We ran PBEsol on HSE06 geometries on a nearest-neighbor V(Si)–N(C) pair in 4H-SiC (4H polytype, charge 0, spin 3/2, on the hexagonal site of C and the quasi-cubic site of Si, about Cs symmetry, nucleus: C with 3 Si at 1.84 Å, with the most spin, mean of 3 alike) (remark: a state with opposed spins is lower; not HSE06's ground state) and found that its isotropic ¹³C hyperfine coupling a is 27.9 MHz, its axial ¹³C hyperfine coupling b (A∥ = a + 2b) is 18.4 MHz and its net spin on the atom (in its Voronoi cell) is 0.663 electrons.